AgInSb (R3m) / rMGGAC / density of states within about 0.2 eV of the Fermi level: 0.361 states/eV per atom / mean Fermi velocity: 11.39 10⁵ m/s
orthorhombic Cu₄ZnCdAl₂Te₈ (Amm2) / r2SCAN meta-GGA / longest distance from Cd to its first shell of neighbours: 2.794 Å
C4Br4S3 (P-1), +1.5% biaxial strain in the (010) plane / DSH / calculated smallest direct gap: 4.178 eV
orthorhombic Ru₃CoAgAl₄ (Fmm2), +3.6% biaxial strain in the (001) plane / DFT (PBEsol) / spin polarisation near the Fermi level: -37.19 % / largest spin moment on one atom: 1.643 μB / energy relative to the unstrained cell: 21.34 meV/atom / mean in-plane stress, positive in tension: 7.078 GPa
orthorhombic ScSnCl₅ (Immm) / r2SCAN meta-GGA / calculated smallest direct gap: 3.125 eV
cubic Ca₃ZnO (Pm3̄m), +2% biaxial strain in the (110) plane / AM05 / density of states within about 0.2 eV of the Fermi level: 0.642 states/eV per atom / energy relative to the unstrained cell: 6.061 meV/atom / mean in-plane stress, positive in tension: 2.185 GPa
rhombohedral BaAl₂ZrO₆ (R32) / PBE0@PBE / calculated band gap: 5.69 eV
CSe2 (P42/mnm), at 1.5 GPa / HSE06+D3 (remark: doubtful) / hole mass (harmonic mean over directions): 0.655 m_e